Computed values

[rev-vdW-DF2] amorphous HfO2 with 6.7 F per nm², band of the antisymmetric Hf-O stretch of O bonded to three Hf (mixed with the Hf-F stretch of F bonded to Hf; one mode per cell), 1.2 nm² cell (remark: such values missed their lab check in r2SCAN+rVV10; one small patch, and a learned potential made the glass): ν̃_harm = 673 cm-1
[HSE06+D3(BJ)//r²SCAN+rVV10] cluster of 6 Re atoms on α-cristobalite SiO2(101) terminated by 2.4 OSi(CH3)3 and 2.4 OH groups per square nanometer, lowest form found, unreacted with the surface (remark: the same calculation in r2SCAN+rVV10 missed its lab check; an atom lies within the surface; may include a change of the surface itself; includes the cost of raising sunken adatoms to the surface; rests on an intact structure that is metastable against reacting with the surface): average adatom–adatom binding energy per atom of the cluster, isolated-adatom reference (positive = attractive) = 3.33 eV